First-principles data

r²SCAN gives Sc2V3Si4 (P21/c) a largest atom-resolved magnetic moment of 0.57 μ_B, a volume magnetization μ0M of 0.00 T and a magnitude of the spin polarisation P at the Fermi energy of 0.00 %.

HSE predicts that NaSr₃TaO₆ (R3̄c, rhombohedral) has a calculated minimum direct energy gap of 5.47 eV.

r²SCAN+U gives Sr₂GdCu₃O₇ (Pmmm, orthorhombic) a net spin moment of 0.00 Bohr magnetons per atom.

r²SCAN predicts that Cs2SiAs2 (Ibam) has a ρ of 4.08 g/cm^3, a formation energy with respect to competing phases of -99 meV/atom and a crystal binding energy relative to isolated atoms of 2.96 eV/atom.

r²SCAN gives ZrAgZn (P6₃/mmc, hexagonal) an enthalpy of formation of -0.19 eV/atom.

r²SCAN gives a (101̄2)-oriented Ni₃AlO₆ surface (P3̄m1, trigonal) a surface energy σ of 0.87 J/m2.

r²SCAN gives Ge(TeO₃)₂ (P2₁/c, monoclinic) an enthalpy of formation of -1.34 eV/atom.

r²SCAN+rVV10 predicts that YSb₃Se₆ (P2₁/m, monoclinic) has a MFP below which phonons contribute 50% of κ_lat at room temperature (r²SCAN, BTE) of 20.6 nm, an average LTC at room temperature excluding isotope scattering, from r2SCAN Boltzmann transport calculations of 1.23 W m-1 K-1, a relative weight of four-phonon processes in the scattering of heat-conducting phonons at room temperature (r2SCAN Boltzmann transport) of 7.7 % and a largest principal value of the r2SCAN BTE lattice thermal conductivity tensor at room temperature of 2.20 W m-1 K-1.

r²SCAN predicts that ScGa(BO₃)₂ (R3̄, rhombohedral) has an average sound velocity vm of 5.40 km s⁻¹, a max. P-wave velocity VP over all directions of 10.00 km s⁻¹, a min. single-crystal sound speed (all directions) of 4.13 km s⁻¹, a Zac (polycrystalline) of 36.9 MRayl and a minimum lattice thermal conductivity at room temperature (Cahill model) of 1.62 W m-1 K-1.

r²SCAN's bands fitted to HSE06's (with spin-orbit coupling) predicts that HgZn₂Se₃ (Imm2, orthorhombic) (temperature: 600, bands: hse06, carriers: electrons, doping: 19) has an input bandgap (HSE06+SOC) of 1.27 eV.

a fit to the RPA's screening (on r²SCAN's bands) gives samarium monoaluminate perovskite a range-separation parameter μ of 1.46 Å⁻¹.

r²SCAN predicts that LaCuSbO (P4/nmm, tetragonal) has an enthalpy of formation of -1.84 eV/atom.